{"compound": "MgS2O7", "space_group": "P-1", "method": "DFT-r2SCAN", "electronic permittivity": 2.23, "ionic permittivity": 2.18, "refractive index": 1.49, "birefringence": 0.038, "reflectance below the gap": 0.039, "electronic polarisability [Å³ per formula unit]": 9.39}
{"compound": "SrMgZnF6", "space_group": "P-31c", "method": "DFT-r2SCAN", "electronic permittivity": 2.07, "ionic permittivity": 4.62, "refractive index": 1.44, "birefringence": 0.010, "reflectance below the gap": 0.032, "electronic polarisability [Å³ per formula unit]": 7.84}
{"compound": "InGaS3", "space_group": "P61", "method": "DFT-r2SCAN", "electronic permittivity": 5.43, "ionic permittivity": 4.20, "refractive index": 2.33, "birefringence": 0.035, "reflectance below the gap": 0.160, "electronic polarisability [Å³ per formula unit]": 17.0}
{"compound": "hexagonal BaAgSb", "space_group": "P-6m2, no. 187", "method": "r²SCAN and r²SCAN+rVV10", "electronic permittivity": 12.4, "ionic permittivity": 6.76, "refractive index": 3.52, "birefringence": 0.822, "reflectance below the gap": 0.311, "electronic polarisability [Å³ per formula unit]": 17.7}
{"compound": "CoGe(BO3)2", "space_group": "R-3", "method": "r²SCAN+U and HSE06", "electronic permittivity": 3.43, "ionic permittivity": 5.17, "refractive index": 1.85, "birefringence": 0.100, "reflectance below the gap": 0.089, "electronic polarisability [Å³ per formula unit]": 9.34}
{"compound": "dibasic lead sulfate (Pb3O2(SO4))", "space_group": "P2_1/m, no. 11", "method": "r²SCAN and r²SCAN+rVV10", "electronic permittivity": 4.35, "ionic permittivity": 15.1, "refractive index": 2.08, "birefringence": 0.146, "reflectance below the gap": 0.124, "electronic polarisability [Å³ per formula unit]": 20.2}
{"compound": "monoclinic YAg2ScS4", "space_group": "P2/m, no. 10", "method": "DFT-r2SCAN", "remark": "has imaginary modes", "electronic permittivity": 7.38, "refractive index": 2.72, "birefringence": 0.144, "reflectance below the gap": 0.213, "electronic polarisability [Å³ per formula unit]": 26.6, "highest polar longitudinal frequency [cm-1]": 331}
{"compound": "rhombohedral La2(SeO4)3", "space_group": "R-3c, no. 167", "method": "DFT-HSE06", "electronic permittivity": 2.33, "refractive index": 1.52, "birefringence": 0.018, "reflectance below the gap": 0.043, "electronic polarisability [Å³ per formula unit]": 27.4}
{"compound": "hexagonal Cs3Ba4(CO3)3F5", "space_group": "P6_3mc, no. 186", "method": "DFT-r2SCAN", "remark": "has imaginary modes", "electronic permittivity": 2.54, "ionic permittivity": 8.00, "refractive index": 1.59, "birefringence": 0.021, "reflectance below the gap": 0.052, "electronic polarisability [Å³ per formula unit]": 35.4}
{"compound": "monoclinic LaMgFeSnO6", "space_group": "Pc, no. 7", "method": "r²SCAN+U and HSE06", "electronic permittivity": 4.43, "ionic permittivity": 21.7, "refractive index": 2.11, "birefringence": 0.019, "reflectance below the gap": 0.127, "electronic polarisability [Å³ per formula unit]": 15.1}
{"compound": "CrOF", "space_group": "Cmcm", "method": "r²SCAN+U+rVV10 and HSE06", "electronic permittivity": 3.21, "ionic permittivity": 2.92, "refractive index": 1.79, "birefringence": 0.426, "reflectance below the gap": 0.080, "electronic polarisability [Å³ per formula unit]": 3.82}
{"compound": "KMnCl3", "space_group": "P4/mbm", "method": "DFT-HSE06", "electronic permittivity": 2.95, "refractive index": 1.72, "birefringence": 0.005, "reflectance below the gap": 0.070, "electronic polarisability [Å³ per formula unit]": 11.8}